First-principles data

## ThH2Br2 (R-3m)
r2SCAN+rVV10 results
DOS-weighted average of E − E<sub>VBM</sub> over occupied Br 4p states: -1.57 eV